Calculated properties

| crystal | case | theory | remark | vacuum work function [eV] |
|---|---|---|---|---|
| Nb3Se2S4 | sheet | r2SCAN | - | 5.99 |
| HfPbTe2Se2 | sheet | revPBE | doubtful | 5.34 |
| TaNbMo2Se8 | sheet | LDA | - | 5.72 |
| WReS4 | sheet | LDA | - | 4.59 |
| HfSTe | sheet, lattice fixed to that of ReSTe | PBE | doubtful | 3.88 |
| Ti2Cl3Br3 | sheet | LDA | doubtful | 5.23 |
| HfWSe2Te2 | sheet | PBEsol | doubtful | 4.87 |
| copper(II) oxide | sheet | PBE | - | 4.56 |
| MoReTe4 | sheet | PBEsol | - | 4.44 |
| Nb2Se3Te | sheet, +2% biaxial strain in its plane | r2SCAN | doubtful | 5.59 |
| ZrMo2S6 | sheet, lattice fixed to that of ZrSn2S6 | r2SCAN+rVV10 | - | 6.18 |
| Re3S4Se2 | sheet | WC | doubtful | 4.10 |